## CsKZrSe3 (C2/c)
r2SCAN+rVV10 results
hull distance: 26 meV atom⁻¹
atomisation energy per atom: 4.22 eV atom⁻¹
ρ: 4.02 g/cm3

## CaSc2Se4 (Cmcm)
r2SCAN results
hull distance: 26 meV atom⁻¹
atomisation energy per atom: 4.94 eV atom⁻¹
ρ: 4.44 g/cm3